Computed values

Compound & Symmetry & System & Functional & Remark & Static dielectric constant ε$_0$ & lab value \\
\hline
CuBTeSe & Cc & - & PBEsol+U & - & 11 & - \\
Ba$_2$MgS$_2$Cl$_2$ & I4/mmm & - & r2SCAN & - & 18 & - \\
In4CaSrO8 & F-43m & - & r2SCAN+D3(BJ)-ATM & - & 9 & - \\
Al4GaInP2As4 & Cm & (100)-plane biaxial strain: +3%, cell clamped out of plane & PBEsol & doubtful & 13 & - \\
RbSnH & P21/m & - & PBEsol & doubtful & 12 & - \\
Cu$_3$PSe$_4$ (copper selenophosphate) & I-42m & - & LDA+U & doubtful & 12 & - \\
PbZn$_2$SeTe$_2$ & Cm & - & r2SCAN & - & 12 & - \\
CdZn$_2$Se$_3$ & Imm2 & at 4 GPa & r2SCAN & - & 9 & - \\
Na$_2$YBiTe$_3$Se & Pm & +2% biaxial strain in the (010) plane, other dimensions held & r2SCAN & - & 24 & - \\
BaSr$_2$Tl$_3$S$_3$Cl$_3$ & Cm & +2% biaxial strain in the (001) plane & PBEsol & - & 11 & - \\
Zn$_6$Se$_2$Te$_3$S & P1 & - & PBEsol & doubtful & 11 & - \\
Zn$_2$SnSiO$_6$ & R3 & +3.6% biaxial strain in the (11-20) plane & PBEsol & - & 22 & - \\
Sr3CaBr8 & I4/mmm & - & PBEsol & - & 9 & - \\
ScIn$_2$N$_3$ & P-3m1 & -2.25% biaxial strain in the (0001) plane & PBEsol & doubtful & 35 & - \\
BaSrCaS3 & C2/m & - & r2SCAN & - & 12 & - \\
TiSiO$_4$ (titanium orthosilicate) & Pmc2$_1$ & - & PBEsol & - & 10 & Ti0.5Si0.5O2 (alloy): static permittivity = 23 (sol-gel film calcined at 600 C, 0.5 kHz to 13 MHz, approximate) \\
ZrSi5C6 & R3 & - & r2SCAN & - & 14 & - \\
Cs$_2$Rb$_2$OAt$_2$ & I4/mmm & - & PBEsol & doubtful & 8 & - \\
Mg$_2$HgZnTe$_4$ & Pmm2 & +0.8% biaxial strain in the (100) plane & r2SCAN & - & 11 & - \\
SrTiF$_6$ (strontium hexafluorotitanate) & Fm-3m & - & PBEsol & - & 6 & - \\
Pb$_2$HfZrO$_6$ & R3 & - & PBEsol & - & 18 & - \\
Cs$_4$BaSr$_3$Bi$_4$ & I-42m & - & PBEsol & doubtful & 14 & - \\
Cd$_2$Zn$_2$SeS$_3$ & C2 & - & PBEsol & doubtful & 10 & - \\
Na2LiInBr2Cl4 & P1 & - & PBEsol & - & 7 & - \\